Simulation summary

[one-shot HSE06 on r2SCAN+rVV10 orbitals and geometries] self-standing TiO₂(001) film of 6 cationic layers derived from the bulk brookite structure, indexed on a 9.2 × 5.4 × 5.1 Å cell, with 2 × (O replaced by NH) on each face per 50 Å² cell (remark: not checked against measurements; sensitive to the arrangement of H; one-shot gaps come out too wide in this compound; the k-mesh can miss a band edge): χ (mean of both faces) = 3.17 eV, calculated electronic band gap (counting any surface states) = 4.27 eV
[RPBE//r2SCAN+rVV10] amorphous Al2O3 with 7.2 F per nm², etch step *AlF2 + *O + HF(g) + H2O(g) → *AlF2-F + *O-H + H2O(g) (HF splitting its H-F bond over AlF2 and O, with H2O as the proton's relay), at a site with one Al that starts bonded to F at 1.65, F at 1.72, O at 1.79 and O at 1.82 Å, 1.11 nm² cell (remark: not checked against measurements; a higher saddle may lie on the way; one patch of a glass that a learned potential made; one site of one small amorphous model; other bonds change too; the barrier may be largely the molecule's release from another site; the saddle covers only a later part of the step; the surface is metastable, as it has a lower form): ΔE‡ relative to the adsorbed reactants = 0.88 eV, E(TS) − E(separated reactants) = -0.64 eV
[r2SCAN+rVV10//rev-vdW-DF2] reaction MoO2I2(g) + 1/2 chd(g) → Mo(s) + 1/3 C6H6(g) + CO2(g) + 2 HI(g), chd: 1,3-cyclohexadiene (remark: this method missed its lab check, putting depositions too far uphill): electronic energy of reaction = 1.46 eV, Gibbs reaction energy at 200 °C, all gases at 1 bar each = 0.16 eV, Gibbs reaction energy at 300 °C, all gases at 1 bar each = -0.06 eV, Gibbs reaction energy at 400 °C, all gases at 1 bar each = -0.29 eV
[rev-vdW-DF2//r2SCAN+rVV10] chlorinated monoclinic HfO₂ (1̄11) slab, with terminal Cl at 2.3 per nm² and bridging Cl at 6.9 per nm², etch step *HfCl2 + HCl(g) → *HfCl2-Cl + H (on 1 O) (HCl splitting its H-Cl bond), at a site where one Hf atom starts bonded to O at 1.98, O at 2.03, O at 2.06, O at 2.17, O at 2.31, Cl at 2.42, Cl at 2.73 Å, 1.31 nm² cell (remark: not checked against measurements; an adsorbed atom ends beneath the surface; includes the strain of a crowded layer; other bonds change too): net energy change ΔE from infinitely separated reactants to the lowest-energy product structure found for the same dissociation (whether or not bonded as in the equation) = 0.66 eV